With LAK on r²SCAN geometries, we obtain for a Zn atom (bonded to 4 O; 3.37 Å from the defect) at interstitial H (charge -1; as H on metal; nearest metals In at 1.8 Å, Zn at 1.8 Å, Zn at 2.8 Å, Zn at 2.9 Å and Zn at 3.0 Å) in amorphous In-Zn oxide (In:Zn = 1:5) (remark: such values missed their lab check; a learned potential made the glass; usually not the lowest form at this charge) a nuclear quadrupole coupling constant C_Q of ⁶⁷Zn of 25.0 MHz.
Calculations on a Zn atom (bonded to 4 O; 3.13 Å from the defect) at an O vacancy holding one H (charge -1; as H on metal; the missing O was bonded to 1 In, 1 Ga and 1 Zn; nearest metals Zn at 1.7 Å, Ga at 1.7 Å, In at 2.3 Å, In at 2.8 Å and Zn at 3.2 Å) in amorphous In-Ga-Zn-O (In:Ga:Zn = 2:1:3) with LAK on r²SCAN geometries (remark: such values missed their lab check; a learned potential made the glass; it may ionize in a larger cell; metals trap two of the electrons, and in HSE06 such forms are almost never as stable as charge +1) yield a nuclear quadrupole coupling constant C_Q of ⁶⁷Zn of 29.0 MHz.
Calculations on a Zn atom (bonded to 4 O; 3.66 Å from the defect) at an O vacancy (charge 0; the missing O was bonded to 3 In and 1 Zn; nearest metals Zn at 1.6 Å, In at 2.1 Å, In at 2.3 Å, In at 2.8 Å and In at 2.9 Å) in amorphous In-Ga-Zn-O (In:Ga:Zn = 5:1:6) with r2SCAN (remark: such values missed their lab check; a learned potential made the glass; the sign means little, as η is near 1) yield a nuclear quadrupole coupling constant C_Q of ⁶⁷Zn of -17.5 MHz and an EFG asymmetry parameter η of 0.97.
Calculations on a Zn atom (neighbours O at 1.95, 1.96, 2.04 and 2.10 Å; nearest metal Zn at 2.89 Å; 2.23 Å from the defect) at an O vacancy (charge +2; the missing O was bonded to 1 In, 1 Ga and 2 Zn; nearest metals Zn at 2.2 Å, Zn at 2.4 Å, Ga at 2.5 Å, In at 2.6 Å and Ga at 3.5 Å) in amorphous InGaZnO₄ with LAK on r²SCAN geometries (remark: such values missed their lab check; a learned potential made the glass) yield a nuclear quadrupole coupling constant C_Q of ⁶⁷Zn of 29.7 MHz and an EFG asymmetry parameter η of 0.77.
Calculations on a Zn atom (bonded to 4 O and 1 H; to 5 O without the defect; 1.84 Å from the defect) at interstitial H (charge -1; as H on metal; nearest metals Ga at 1.7 Å, Zn at 1.8 Å, Ga at 2.8 Å, Ga at 3.0 Å and Ga at 3.1 Å) in amorphous In-Ga-Zn-O (In:Ga:Zn = 1:4:1) with r2SCAN (remark: such values missed their lab check; a learned potential made the glass; usually not the lowest form at this charge) yield a nuclear quadrupole coupling constant C_Q of ⁶⁷Zn of -26.7 MHz and an EFG asymmetry parameter η of 0.77.
Calculations on a Zn atom (bonded to 4 O; 3.56 Å from the defect) at an O vacancy (charge +2; the missing O was bonded to 1 In and 2 Zn; nearest metals Zn at 2.0 Å, Zn at 2.1 Å, In at 2.2 Å, Zn at 3.4 Å and Zn at 3.6 Å) in non-crystalline In-Zn oxide of metal composition In:Zn = 1:1 with r2SCAN (remark: such values missed their lab check; a learned potential made the glass) yield a nuclear quadrupole coupling constant C_Q of ⁶⁷Zn of -27.0 MHz and an EFG asymmetry parameter η of 0.69.
Calculations on a Zn atom (bonded to 4 O; 3.40 Å from the defect) at an O vacancy holding one H (charge -1; as H on metal; the missing O was bonded to 1 In and 3 Zn; nearest metals Zn at 1.5 Å, Zn at 1.9 Å, In at 2.2 Å, Zn at 2.7 Å and Zn at 2.9 Å) in non-crystalline In-Zn oxide of metal composition In:Zn = 1:3 with LAK on r²SCAN geometries (remark: such values missed their lab check; a learned potential made the glass; it may ionize in a larger cell; metals trap two of the electrons, and in HSE06 such forms are almost never as stable as charge +1) yield a nuclear quadrupole coupling constant C_Q of ⁶⁷Zn of -15.9 MHz.
With LAK on r²SCAN geometries, we obtain for a Zn atom (bonded to 5 O; to 4 O without the defect; 3.30 Å from the defect) at interstitial H (charge +1; as a hydroxyl; nearest metals Ga at 2.4 Å, Zn at 2.5 Å, Ga at 3.0 Å, Ga at 3.1 Å and Ga at 3.2 Å) in non-crystalline Ga-Zn oxide of metal composition Ga:Zn = 5:1 (remark: such values missed their lab check; a learned potential made the glass) a nuclear quadrupole coupling constant C_Q of ⁶⁷Zn of 23.1 MHz.
Calculations on a Zn atom (neighbours O at 1.98, 2.00 and 2.02 Å; H at 1.62 Å; nearest metal Zn at 2.80 Å; 1.62 Å from the defect) at an O vacancy holding two H (charge 0; as two H on metals; the missing O was bonded to 1 In and 3 Zn; nearest metals Zn at 1.8 Å, In at 1.8 Å, Zn at 2.2 Å, Zn at 2.7 Å and In at 3.2 Å) in amorphous In-Zn oxide (In:Zn = 1:2) with HSE06 on r²SCAN geometries (remark: such values missed their lab check; a learned potential made the glass) yield a nuclear quadrupole coupling constant C_Q of ⁶⁷Zn of 29.5 MHz and an EFG asymmetry parameter η of 0.53.
With r²SCAN with semicore states, we obtain for a Zn atom (bonded to 4 O at 1.90 to 2.04 Å) in non-crystalline Ga-Zn oxide of metal composition Ga:Zn = 1:2 (no defects, quench #3) (remark: such values missed their lab check; a learned potential made the glass) a nuclear quadrupole coupling constant C_Q of ⁶⁷Zn of -16.0 MHz.
With LAK on r²SCAN geometries, we obtain for a Zn atom (bonded to 4 O at 1.89 to 2.11 Å) (the 3rd highest in coupling of 3 such) in amorphous Ga-Zn oxide (Ga:Zn = 1:5) (defect-free, quenched sample 3) (remark: such values missed their lab check; a learned potential made the glass) a nuclear quadrupole coupling constant C_Q of ⁶⁷Zn of -28.7 MHz.
With r2SCAN, we obtain for a Zn atom (neighbours O at 1.85, 1.96 and 2.04 Å; H at 1.65 Å; nearest metal Zn at 2.68 Å; 1.65 Å from the defect) at an O vacancy holding one H (charge +1; as H on metal; the missing O was bonded to 1 In, 1 Ga and 2 Zn; nearest metals Zn at 1.9 Å, Zn at 2.0 Å, Ga at 2.1 Å, In at 2.4 Å and In at 3.3 Å) in amorphous In-Ga-Zn-O (In:Ga:Zn = 2:3:1) (remark: such values missed their lab check; a learned potential made the glass) a nuclear quadrupole coupling constant C_Q of ⁶⁷Zn of -23.7 MHz and an EFG asymmetry parameter η of 0.64.
Calculations on a Zn atom (neighbours O at 1.97, 1.98, 2.09 and 2.39 Å; H at 1.70 Å; nearest metal In at 3.07 Å; 1.7 Å from the defect) at interstitial H (charge -1; as H on metal; nearest metals Zn at 1.7 Å, Zn at 1.8 Å, In at 3.0 Å, Ga at 3.0 Å and In at 3.2 Å) in amorphous In-Ga-Zn-O (In:Ga:Zn = 2:1:2) with LAK on r²SCAN geometries (remark: such values missed their lab check; a learned potential made the glass; usually not the lowest form at this charge) yield a nuclear quadrupole coupling constant C_Q of ⁶⁷Zn of 26.2 MHz and an EFG asymmetry parameter η of 0.67.
Calculations on a Zn atom (bonded to 4 O at 1.90 to 2.01 Å) in amorphous In-Ga-Zn oxide (In:Ga:Zn = 5:1:3) (defect-free, quenched sample 6) with LAK on r²SCAN geometries (remark: such values missed their lab check; a learned potential made the glass) yield a nuclear quadrupole coupling constant C_Q of ⁶⁷Zn of -19.8 MHz.
Calculations on a Zn atom (bonded to 4 O; 3.23 Å from the defect) at an O vacancy (charge +2; the missing O was bonded to 3 In; nearest metals In at 2.5 Å, In at 2.6 Å, In at 3.0 Å, Zn at 3.2 Å and Zn at 3.4 Å) in amorphous In-Ga-Zn-O (In:Ga:Zn = 3:1:2) with HSE06 on r²SCAN geometries (remark: such values missed their lab check; a learned potential made the glass) yield a nuclear quadrupole coupling constant C_Q of ⁶⁷Zn of 22.3 MHz.
With r²SCAN with semicore states, we obtain for a Zn atom (bonded to 4 O at 1.89 to 2.02 Å) in amorphous In-Zn oxide (In:Zn = 2:1) (defect-free, quenched sample 4) (remark: such values missed their lab check; a learned potential made the glass) a nuclear quadrupole coupling constant C_Q of ⁶⁷Zn of 21.6 MHz.